(010)-oriented Ag₂GeTe₃ surface (#36), 7.6 Å film; r²SCAN; surface energy: 0.16 J/m2
(100)-oriented Sc₂AgGa₂ surface (#127), 6.7 Å film; PBEsol; surface energy: 1.64 J/m2
(110)-oriented MgPtPdAl surface (#216), 17.4 Å film; MACE-MPA-0 (machine-learned potential); surface energy: 1.04 J/m2
(010)-oriented Ca₂AuGa surface (#38), 4.1 Å film; SevenNet-l3i5 (machine-learned potential); surface energy: 0.53 J/m2
(010)-oriented Ca₃YHf₂As₆ surface (#12), 11.9 Å film; HSEsol (remark: doubtful: it includes the strain energy of another functional's geometry); surface energy: 1.21 J/m2
(112̄0)-oriented ordered Mg₀.₂₅Cd₀.₅Zn₀.₂₅Se surface (#156), 10.5 Å film; PBEsol; surface energy: 0.32 J/m2
Ca2IrZn6 (P-3m1), (0001) surface, 17.9 Å film; optPBE-vdW (remark: doubtful: it includes the strain energy of another functional's geometry); surface energy: 0.91 J/m2
(110)-oriented ordered MgIn₀.₇₅Ga₀.₂₅ surface (#123), 9.1 Å film; PBEsol; surface energy: 0.71 J/m2
(100)-oriented Ti₂PtSi₂ surface (#127), 12.4 Å film; r²SCAN+SOC (remark: doubtful: it includes the strain energy of another functional's geometry); surface energy: 2.11 J/m2
(110)-oriented Ti₄Al₅ surface (#139), 6.1 Å film; r²SCAN; surface energy: 1.99 J/m2
(110)-oriented cubic lithium iodide surface, 10.5 Å film; sX-LDA (remark: doubtful: it includes the strain energy of another functional's geometry); surface energy: 0.27 J/m2
(010)-oriented SnGeTe₃ surface (#46), 12.6 Å film; LDA; surface energy: 0.26 J/m2
CrRh3 (I4/mmm), (100) surface, 7.5 Å film; PBEsol; surface energy: 2.85 J/m2
HfPd2Cu (P4/mmm), (110) surface, 9.4 Å film; HSE06 (remark: doubtful: it includes the strain energy of another functional's geometry); surface energy: 1.52 J/m2
(110)-oriented Sc₂W₂C₃ surface (#12), 9.1 Å film; WC (remark: doubtful: it includes the strain energy of another functional's geometry); surface energy: 2.65 J/m2
(100)-oriented TmFe₂Si₂ surface (#139), 3.9 Å film; PBEsol; surface energy: 2.14 J/m2
KFeAgF6 (C2), (100) surface, 8.8 Å film; r²SCAN; surface energy: 0.39 J/m2
K2PbSn2Se4 (C2/m), (010) surface, 8.3 Å film; HSE06; surface energy: 0.17 J/m2
(010)-oriented Au₃InAl surface (#11), 8.5 Å film; HSE06 (remark: doubtful: it includes the strain energy of another functional's geometry); surface energy: 0.77 J/m2
(100)-oriented CuNiO₂ surface (#12), 4.8 Å film; r²SCAN+rVV10 (remark: doubtful); surface energy: 0.98 J/m2
(0001)-oriented Rh₂Pt surface (#164), 6.6 Å film; HSE06 (remark: doubtful: it includes the strain energy of another functional's geometry); surface energy: 2.57 J/m2
(010)-oriented Ti₆CoCu₅ surface (#35), 19.4 Å film; MACE-MPA-0 (machine-learned potential); surface energy: 1.60 J/m2
(010)-oriented InCdBr₃ surface (#62), 8.1 Å film; LDA (remark: doubtful: it includes the strain energy of another functional's geometry); surface energy: 0.33 J/m2
MgCd4Te5 (R3m), (11-20) surface, 4.6 Å film; r²SCAN; surface energy: 0.25 J/m2
KHgSe (C2/m), (001) surface, 14.5 Å film; r²SCAN; surface energy: 0.17 J/m2
(101̄1)-oriented Y₂Pd₄Sn surface (#166), 11.6 Å film; r²SCAN; surface energy: 1.33 J/m2
(112̄0)-oriented CoNi₃ surface (#187), 4.9 Å film; r²SCAN (remark: doubtful: it includes the strain energy of another functional's geometry); surface energy: 2.51 J/m2
(112̄0)-oriented Ta₄Mo₃ surface (#160), 9.1 Å film; SevenNet-0 (machine-learned potential); surface energy: 2.41 J/m2
(0001)-oriented CrAl₃ surface (#194), 4.5 Å film; CHGNet 0.3.0 (machine-learned potential); surface energy: 0.69 J/m2
(101̄0)-oriented DyAgPb surface (#186), 4.1 Å film; PBEsol; surface energy: 1.05 J/m2
Ta4Ru (I4/m), (100) surface, 3.6 Å film; r²SCAN+D3(BJ); surface energy: 3.34 J/m2
(010)-oriented ordered Hg₀.₄Zn₀.₆Se₀.₈Te₀.₂ surface (#44), 4.2 Å film; MACE-MPA-0 (machine-learned potential); surface energy: 0.15 J/m2